Simulation summary

Si replacing Al in C15 ytterbium dialuminide (substitution level 1/16) was studied in BEEF-vdW (remark: doubtful), where its average DOS within approximately ±0.4 eV of the Fermi level equals 0.453 states/eV per atom.

The (10-10) facet of Hf-Rh-Ni-Ga compound Hf3Rh2NiGa3 [P-62m] (18.4 Å thin film) was studied in SOGGA, where its WF equals 4.0 eV.

The (11-20) facet of Zn2HgS2Se [R3m] (9.8 Å thin film) was studied in r2SCAN+D3(BJ), where its ionization potential (IP) equals 5.7 eV.

Within rSCAN, Br replacing O in alpha-silver gallium oxide (substitution level 1/14) (remark: doubtful: it includes the strain energy of another functional's geometry) is found to have a substitution energy of 4.3 eV.